First-principles data

compound	space group	system	functional	remark	result
hydroxylated α-Al2O3(0001), with 15.3 bridging OH per nm²	-	reaction O-H* + O-Sn(OH)3* → (O)2Sn(OH)2* + H2O (condensation; following O-H* + SnCl4 → O-SnCl3* + HCl and then O-SnCl3* + H2O → O-SnCl2(OH)* + HCl and then O-SnCl2(OH)* + H2O → O-SnCl(OH)2* + HCl and then O-SnCl(OH)2* + H2O → O-Sn(OH)3* + HCl; the grafted Sn is bonded to one O and two OH of the surface), 1.37 nm² cell	HSE06-D3(BJ)//r²SCAN+rVV10	not checked against measurements	energy of the separated products relative to the initial state 1.41 eV; ΔE_r (to separated products, best site found) 1.03 eV; ΔE_rxn to the adsorbed products, prior to product desorption 0.41 eV; desorption energy of the gas-phase product 1.00 eV
mono-Cl-terminated Si(100)-(2×1) (one Cl bonded to each dimer atom)	-	etch step Cl(g) → Cl (on the site's own Si), with the surface's P-Si and Si-Cl parted, and Si-Cl formed (the first reaction of Cl• near the Si-Si dimer bond of (*Si)2(*SiCl)SiCl; doped with P; P in place of a subsurface Si, two bonds from the site), 1.18 nm² surface cell	r²SCAN+rVV10	without the halogen atom's spin-orbit coupling	ZPE correction to the reaction energy (separated reactants → product) 0.04 eV
wurtzite BeO	P63mc	interstitial Pt	r²SCAN	-	Pt–O nearest-neighbour bond length for charge +4 1.95 Å; Pt–O nearest-neighbour bond length for charge +3 1.98 Å; Pt–O nearest-neighbour bond length for charge +2 1.90 Å; Pt–O nearest-neighbour bond length for charge +1 1.89 Å; Pt–O nearest-neighbour bond length for charge 0 1.91 Å; Pt–Be nearest-neighbour bond length for charge -2 2.02 Å
H transfer from adsorbed HCOOH to the surface, leaving adsorbed HCOO, on Rh(211) already bearing 1.7 MeCp ligands per square nanometer	-	surface cell area 1.78 nm²	optB88-vdW//rev-vdW-DF2	not checked against measurements; the layer has a lower arrangement that the search missed	energy change of the surface reaction, each species adsorbed on its own -1.00 eV
GaP	F-43m	In on Ga's site at the P core of the Lomer edge dislocation, Burgers vector 1/2⟨110⟩, line along ⟨110⟩, glide plane (001), core structure: 5/7 ring, one defect per 15.4 Å of line	dielectric-dependent r²SCAN hybrid on r²SCAN geometries	the same calculation in r2SCAN missed its lab check in Si; the crystal between the cell's cores is strongly sheared	segregation energy to the dislocation for charge state 0, sign chosen so that positive means attraction 0.66 eV
amorphous In-Ga oxide (In:Ga = 1:2)	-	Ga atom (bonded to 4 O; 3.72 Å from the defect) at an O vacancy holding one H (charge -1; as H on metal; the missing O was bonded to 2 In and 2 Ga; nearest metals In at 1.8 Å, Ga at 2.0 Å, In at 2.1 Å, Ga at 2.5 Å and Ga at 3.7 Å)	LAK on r²SCAN geometries	such values missed their lab check; a learned potential made the glass; metals trap two of the electrons, and in HSE06 such forms are almost never as stable as charge +1	nuclear quadrupole coupling constant C_Q of ⁷¹Ga -17.0 MHz
interstitial Ag in amorphous Si3N4	-	charge state +1, averaged over the lowest-energy site in each cell	r²SCAN	this method missed its lab check; a learned potential made the glass; the guest binds to a flaw of the glass in some cells	nearest-neighbor distance of Ag 2.24 Å
diffusion of the interstitial N in bulk RhAl	-	-	RPBE	the same calculation in r2SCAN missed its lab check	migration activation energy 0.15 eV
V_O with added Cl near the a-La2O3/a-SiO2 interface	-	distance from interface 1 into the amorphous La2O3: 1.8 Å	HSE	one site in one model; shallow levels aren't counted; includes a wider rearrangement of the stack	stable charge state at the VBM of amorphous La2O3 1 e; charge state of lowest formation energy at the conduction band minimum of amorphous La2O3 -1 e
amorphous In-Ga-Zn oxide (In:Ga:Zn = 1:4:1)	-	O atom (neighbours Ga at 1.85 Å (which has 5 O), Ga at 1.87 Å (4 O), In at 2.27 Å (6 O)), defect-free, quenched sample 3, 1 eV broadening, energy scale calibrated to ZnO's measured peak	r²SCAN with a full core hole	such values missed their lab check; a learned potential made the glass	oxygen K-edge XAS onset (0.25 Mb cross-section threshold) 532.01 eV; E_centroid (O K-edge XAS, 528–548 eV) 538.64 eV; energy of the 1st of 2 peaks in the oxygen K-edge X-ray absorption spectrum 533.5 eV; absorption peak position E_peak at the O K edge (peak 2 of 2) 538.3 eV
an extra Rh atom in amorphous HfAl2O5	-	charge +1, Fermi level at mid-gap, mean over cells' lowest sites	PBEsol on r²SCAN geometries	not checked against measurements; a learned potential made the glass; the glass settled further in some cells	heat of solution relative to bulk Rh 2.47 eV; insertion energy relative to an isolated Rh atom -4.20 eV
interstitial Zr in amorphous Si3N4	-	charge state +4, averaged over the lowest-energy site in each cell	r²SCAN	a learned potential made the glass; the guest binds to a flaw of the glass in some cells	Bader partial charge of zirconium 2.45 e; total spin moment of the cell 0.0 Bohr magnetons